DFT results

r2SCAN gives an excess Rh atom in non-crystalline Ir45Ta55 (relaxed from the largest voids, mean over sites) (remark: not checked against measurements; a learned potential made the glass) a heat of solution relative to bulk Rh of -0.45 eV and a solution energy at the easiest hop's saddle against bulk Rh of 1.02 eV. r2SCAN predicts that He at a vacancy trap on the N sublattice of tantalum(III) nitride (P-6m2) (He next to 2 N and 4 Ta, including the vacancy's formation, He taken from He gas, removed N referred to the pure element) (remark: not checked against measurements) has a solution energy without ZPE correction of 8.75 eV and a ZPE-corrected solution energy of 8.84 eV. PBEsol on r²SCAN geometries gives an excess Mg atom in non-crystalline SiO2 (charge +2, Fermi level at mid-gap, mean over cells' lowest sites) (remark: not checked against measurements; a learned potential made the glass) a heat of solution relative to bulk Mg of 0.01 eV and an insertion energy relative to an isolated Mg atom of -1.70 eV. PBEsol on rescaled r²SCAN geometries gives an interstitial S atom (S_i) in copper (Fm-3m) (most stable site, S next to 6 Cu, S taken from H2S with release of H2) (remark: not checked against measurements) a solution energy without ZPE correction of 2.86 eV and an energy of solution corrected for zero-point vibrations using r2SCAN frequencies of 2.79 eV.